Calculated properties

r2SCAN+U run on Ba6La2Fe4O15 (Cc, monoclinic) finished: shear modulus G = 42 GPa, elastic modulus = 109 GPa